Computed values

clean InP(110), etch step *InF + F2(g) → *InF-F + F (on 1 P) (F2 splitting its F-F bond; once the site has reacted with 1 F2), 1.47 nm² cell by RPBE//r2SCAN+rVV10 (remark: not checked against measurements; a barrierless path may exist; a higher saddle may lie on the way; a lower path may exist; the saddle covers only a later part of the step; the saddle covers only part of the step) => reverse barrier 0.01 eV
GaN, substitutional Sr impurity at the Ga site, charge -1, no free-carrier scattering, 1e20 defects/cm³, averaged over directions by r2SCAN + T-matrix and Boltzmann transport (remark: this method missed its lab check on dopants that give free carriers; the defect's scattering is probably a little low) => lattice thermal conductivity at 300 K (free paths limited by boundaries to 20 nm) 16.3 W/(m K), lattice thermal conductivity at 300 K (free paths limited by boundaries to 100 nm) 35.3 W/(m K), lattice thermal conductivity at 300 K (free paths limited by boundaries to 1000 nm) 60.3 W/(m K)
near-interfacial H_i defect in an a-HfO2/a-InGaZnO4 stack, 0.3 Å into the amorphous HfO2 from interface 1, bonded to 1 O at charge +1, bonded to 1 In + 1 Zn at charge -1 by HISS (remark: one site in one model; its depth differs with its charge; the same calculation in HSE06 missed its lab check) => effective correlation energy U (charge 0) -5.37 eV
reaction Rh(C2H4)2Cp(g) + AlCl3(g) + 2 H2(g) → RhAl(s) + CpH(g) + 2 C2H4(g) + 3 HCl(g) by ωB97M(2) with measured sublimation enthalpies and rev-vdW-DF2's formation energy of the solid (remark: the same calculation in ωB97M-V missed its lab check) => reaction enthalpy at 298 K 1.44 eV
BHOC(CH3)(CHC(CH3)(O)) adsorbed on Ni(111) by r2SCAN+rVV10//rev-vdW-DF2 (remark: the same calculation in rev-vdW-DF2 missed its lab check) => formation energy (against BH3(g), H2O(g), CH4(g) and H2(g)) 2.52 eV
amorphous In-Ga-Zn oxide (In:Ga:Zn = 4:2:3), O atom (bonded to 2 In and 2 Zn; 3.57 Å from the defect) at an O vacancy holding two H (charge +2; as one H on metal and a hydroxyl; the missing O was bonded to 4 In; nearest metals In at 2.1 Å, In at 2.3 Å, In at 2.6 Å, In at 2.6 Å and In at 3.3 Å) by DFT (r2SCAN) (remark: such values missed their lab check; a learned potential made the glass) => quadrupole coupling C_Q of ¹⁷O -4.30 MHz, field-gradient asymmetry η 0.83
orthorhombic AlHf (Cmcm), chemical (antisite) disorder, long-range order parameter 0.75, where 1 is ordered and 0 random by LDA on PBEsol geometries (remark: a cell changed shape, which a film might not allow) => density of states at the Fermi level 0.67 states/(eV atom), energy above the perfect crystal 0.111 eV/atom
AlN in the amorphous state, reaction Al-N + H2 → Al-H + H-N of one molecule with one Al-N bond, at the bond with the lowest transition state found by PBE0-D3(BJ) on r2SCAN+rVV10 geometries (remark: barely checked against measurements; a learned potential made the glass; probably about 0.2 eV too low, to judge by coupled cluster on molecules; the search is unsure in glasses with a metal; the molecule may have easier ways to react) => activation barrier (from the molecule's lowest state beside the bond) 0.34 eV
clean Ru(0001), reaction [C4H9S]* + AlMe3 → Me* + [C4H9S]AlMe2* (AlMe3 = trimethylaluminium) at a full inhibitor layer of butanethiol (bound by BuSH → C4H9S* + ½ H2; 5.7 per nm²), less one molecule per cell,, 1.57 nm² cell by optB88-vdW//r2SCAN+rVV10 (remark: not checked against measurements) => reaction energy (from the separated reactants to the adsorbed products) -0.73 eV
InGaZnO4 in the amorphous state, O atom (bonded to 2 Ga and 1 Zn at 1.82 to 2.10 Å), defect-free, quenched sample 2 by r2SCAN with semicore states (remark: such values missed their lab check; a learned potential made the glass) => quadrupole coupling C_Q of ¹⁷O 4.75 MHz
gas-phase reaction SnHMe3 → SnMe3 + H by a collision-limit estimate on ωB97M-V//PBE0-D3(BJ) (remark: not checked against measurements) => log10 of an upper bound on the high-pressure rate constant in s⁻¹ (200 °C) -18.6, log10 of an upper bound on the high-pressure rate constant in s⁻¹ (300 °C) -12.4, log10 of an upper bound on the high-pressure rate constant in s⁻¹ (400 °C) -8.1
monoclinic ordered Ga0.125Al0.875N (Cm), substitutional Pt impurity at the Al site, an ordered alloy, on the 2a site with 4 N neighbours at a mean 1.90 Å by DFT (r2SCAN) (remark: the spin is unsure) => unpaired electrons (charge +3) 0.0, unpaired electrons (charge +2) 1, unpaired electrons (charge +1) 2, unpaired electrons (charge 0) 3, unpaired electrons (charge -1) 2, unpaired electrons (charge -2) 1
the aqueous equilibrium [Hf(OH)2(H2O)6]²⁺ + C2H4O2 ⇌ [Hf(C2H3O2)(OH)(H2O)4]²⁺ + 3 H2O, ligand, in any protonation state: acetate by LC-ωPBE-D3(BJ)/SMD//B3LYP-D4 with no outer waters (remark: not checked against measurements, and ωB97M-V/SMD's mean absolute error on binding constants is 8.1 log units) => log10 of the equilibrium constant at 25 °C 8.3
rearranged, otherwise clean β-Ga2O3(010) slab with HCl adsorbed at an areal density of 7.3 nm⁻², 1.37 nm² cell by r2SCAN+rVV10 (remark: a rebuilt layer, which a real surface needn't reach) => mean Bader charge before the modification (surface O bonded to 1 H of the added atoms) -1.27 e, mean Bader charge after the modification (surface O bonded to 1 H of the added atoms) -1.29 e, mean length of the intact back bonds to Ga before the modification (surface O bonded to 1 H of the added atoms) 1.902 Å, mean length of the intact back bonds to Ga after the modification (surface O bonded to 1 H of the added atoms) 1.898 Å
unpassivated, adsorbate-free p(2x2) Si(100) with asymmetric surface dimers, reaction GeH4 → GeH3* + H*, 1.18 nm² cell by HSE06-D3(BJ)//r2SCAN+rVV10 (remark: not checked against measurements) => reaction energy (from the separated reactants to the adsorbed products) -2.42 eV
OH-terminated amorphous HfO2 (6.7 OH nm⁻²), reaction C4H10N* + H2O → BuNH2 + OH* at a full inhibitor layer of butylamine (bound by BuNH2 + OH* → C4H10N* + H2O; 4.2 per nm²), 1.19 nm² cell, gas at 10 Pa by transition-state theory on r2SCAN+rVV10 (remark: this method missed its lab check on layers' densities and losses; a higher saddle may lie on the way; a lower path may exist; an unconfirmed saddle; one patch of a glass that a learned potential made; with estimated vibrations) => log10 of the net rate per site in s⁻¹, ignoring competing reactions (150 °C) 0.4, log10 of the net rate per site in s⁻¹, ignoring competing reactions (250 °C) 0.9, log10 of the net rate per site in s⁻¹, ignoring competing reactions (350 °C) 1.3, log10 of the net rate per site in s⁻¹, ignoring competing reactions (450 °C) 1.7